First-principles data

Pd2ScSr [P4/mmm, tetragonal] by DFT (r2SCAN) => permittivity at 633 nm (ε1) -7.1, permittivity at 633 nm (ε2) 13
Pd6LaP4 [P-6m2, hexagonal] by DFT (r2SCAN) => permittivity at 633 nm (ε1) -1.6, permittivity at 633 nm (ε2) 11
AuCu4Sc5 [P4/mmm, tetragonal] by DFT (r2SCAN) => permittivity at 633 nm (ε1) -3.2, permittivity at 633 nm (ε2) 6.5
AlZn4Cu3La2 [P-4m2, tetragonal] by DFT (r2SCAN) => permittivity at 633 nm (ε1) -6.1, permittivity at 633 nm (ε2) 12